Simulation summary

## MgZnTe2 [I-42d]
r2SCAN and r2SCAN+rVV10 results
remark: signs depend on the cell's orientation
linear EO (Pockels) coefficient r41: -2.67 pm/V
linear EO (Pockels) coefficient r63: -2.62 pm/V

## CaBiO3 [R3]
r2SCAN meta-GGA results
remark: signs depend on the cell's orientation
linear EO (Pockels) coefficient r33: 9.63 pm/V
linear EO (Pockels) coefficient r13: 8.43 pm/V
linear EO (Pockels) coefficient r51: 3.77 pm/V
linear EO (Pockels) coefficient r22: 2.36 pm/V
linear EO (Pockels) coefficient r11: 1.26 pm/V
linear EO (Pockels) coefficient r41: -0.92 pm/V

## BN [Fmm2]
r2SCAN and r2SCAN+rVV10 results
remark: signs depend on the cell's orientation
linear EO (Pockels) coefficient r33: -4.20 pm/V
linear EO (Pockels) coefficient r13: 4.13 pm/V
linear EO (Pockels) coefficient r51: 4.11 pm/V
linear EO (Pockels) coefficient r23: 1.27 pm/V
linear EO (Pockels) coefficient r42: 0.74 pm/V

## Mg2GaPN4 [Pmn21]
r2SCAN meta-GGA results
remark: signs depend on the cell's orientation
linear EO (Pockels) coefficient r13: 0.53 pm/V
linear EO (Pockels) coefficient r33: -0.52 pm/V
linear EO (Pockels) coefficient r51: 0.32 pm/V
linear EO (Pockels) coefficient r23: 0.22 pm/V
linear EO (Pockels) coefficient r42: 0.01 pm/V

## PtAsP [P213]
r2SCAN meta-GGA results
remark: signs depend on the cell's orientation
linear EO (Pockels) coefficient r41: 0.26 pm/V

## MgAl2Te2Se2 [C2]
r2SCAN and r2SCAN+rVV10 results
remark: signs depend on the cell's orientation
linear EO (Pockels) coefficient r12: -2.33 pm/V
linear EO (Pockels) coefficient r43: 2.21 pm/V
linear EO (Pockels) coefficient r61: -2.08 pm/V
linear EO (Pockels) coefficient r32: 1.75 pm/V
linear EO (Pockels) coefficient r22: -0.43 pm/V
linear EO (Pockels) coefficient r52: -0.36 pm/V

## Ag2Nb4O11 [Cc]
r2SCAN meta-GGA results
remark: signs depend on the cell's orientation
linear EO (Pockels) coefficient r53: 4.47 pm/V
linear EO (Pockels) coefficient r51: 2.79 pm/V
linear EO (Pockels) coefficient r13: -2.75 pm/V
linear EO (Pockels) coefficient r21: 0.71 pm/V

## Ca4AsNSe [I4mm]
r2SCAN meta-GGA results
remark: signs depend on the cell's orientation
linear EO (Pockels) coefficient r33: -2.45 pm/V
linear EO (Pockels) coefficient r13: -2.42 pm/V
linear EO (Pockels) coefficient r51: -0.95 pm/V

## CaIn2ZrO6 [R3]
r2SCAN meta-GGA results
remark: signs depend on the cell's orientation
linear EO (Pockels) coefficient r33: -2.09 pm/V
linear EO (Pockels) coefficient r11: -1.78 pm/V
linear EO (Pockels) coefficient r13: -0.58 pm/V
linear EO (Pockels) coefficient r51: -0.41 pm/V
linear EO (Pockels) coefficient r41: 0.41 pm/V
linear EO (Pockels) coefficient r22: 0.33 pm/V

## Cu2GaAlS4 [I-4]
r2SCAN meta-GGA results
remark: signs depend on the cell's orientation
linear EO (Pockels) coefficient r41: -0.99 pm/V
linear EO (Pockels) coefficient r63: -0.93 pm/V
linear EO (Pockels) coefficient r51: 0.20 pm/V
linear EO (Pockels) coefficient r13: 0.18 pm/V

## SrZrSi2O7 [C2]
r2SCAN meta-GGA results
remark: signs depend on the cell's orientation
linear EO (Pockels) coefficient r12: -0.71 pm/V
linear EO (Pockels) coefficient r61: -0.06 pm/V

## Zr7O11N2 [P1]
r2SCAN meta-GGA results
remark: signs depend on the cell's orientation
linear EO (Pockels) coefficient r33: -1.90 pm/V
linear EO (Pockels) coefficient r23: 1.66 pm/V
linear EO (Pockels) coefficient r13: 1.66 pm/V
linear EO (Pockels) coefficient r51: 1.24 pm/V
linear EO (Pockels) coefficient r11: -0.94 pm/V
linear EO (Pockels) coefficient r42: 0.66 pm/V